Formula, Space group, Case, Theory, Remark, γ_surf [J m⁻²]
Ti2ZnSn, I4/mmm, "(100) face, slab thickness = 8.0 Å", HSE06, doubtful: it includes the strain energy of another functional's geometry, 1.56
Ca5PdAg4, P4/mmm, "(110) face, slab thickness = 5.1 Å", PBEsol, -, 0.64
NbW2, P-3m1, "(10-10) face, slab thickness = 3.9 Å", rev-vdW-DF2, -, 3.55
Mg5Pd6Sn, P2/m, "(001) surface, 6.6 Å film", HSE06, doubtful: it includes the strain energy of another functional's geometry, 1.17
Ni3Cu5In4, P-3m1, "(10-10) face, slab thickness = 7.4 Å", r²SCAN+rVV10, -, 1.49
VRh, P4/mmm, "(110) surface, 15.3 Å film", SevenNet-0 (machine-learned potential), -, 2.40
BiSO3F, P2_1/m, "(110) face, slab thickness = 7.6 Å", LDA, doubtful: it includes the strain energy of another functional's geometry, 0.43
LaCo2AsN, Cmcm, "(100) surface, 5.6 Å film", WC, doubtful: it includes the strain energy of another functional's geometry, 1.79
RuPt8, I4/mmm, "(110) face, slab thickness = 11.7 Å", r²SCAN+SOC, doubtful: it includes the strain energy of another functional's geometry, 1.94
BiInSe3, Pnma, "(100) face, slab thickness = 9.8 Å", GAM, doubtful: it includes the strain energy of another functional's geometry, 0.10
La3Ta2N6, I4/mmm, "(101) face, slab thickness = 11.9 Å", BEEF-vdW, doubtful: it includes the strain energy of another functional's geometry, 1.22
wolframite-type magnesium molybdate, -, "(110) face, slab thickness = 10.9 Å", r²SCAN+rVV10, -, 1.03
Ga4SiO8, C2/m, "(001) face, slab thickness = 7.5 Å", BEEF-vdW, doubtful: it includes the strain energy of another functional's geometry, 1.14
RbTl2F7, Cmmm, "(100) surface, 10.3 Å film", PBEsol, -, 0.27
La5YAs6, C2/m, "(010) face, slab thickness = 6.4 Å", PBEsol, -, 1.28
ThCr2Si2-type SrCo2Si2, -, "(100) face, slab thickness = 5.8 Å", PBEsol, -, 1.70